DFT results

When Sb2Se2Te (R3m, rhombohedral) is calculated with r²SCAN+D3(BJ), the minimum optical phonon frequency ω_min at the Γ point (imaginary modes negative) is 45.62 1/cm.
When B3 beryllium sulfide is calculated with PBEsol, the average ε∞ is 5.384, the long-wavelength index of refraction (isotropic average) is 2.320 and the birefringence (ne − no) is 0.000.
When L12 Ni3Sn (Pm-3m, cubic) (+1.5% (001) biaxial strain) is calculated with r2SCAN, the minimum optical phonon frequency ω_min at the Γ point (imaginary modes negative) is 137.5 1/cm.
We ran PBEsol on KCdTlCl6 (P312, trigonal) and found that its Voigt–Reuss–Hill shear modulus is 6.03 GPa, its E_Hill is 16.02 GPa, its elastic stiffness coefficient c11 is 34.23 GPa, its elastic stiffness coefficient c12 is 19.18 GPa and its elastic stiffness coefficient c13 is 10.54 GPa.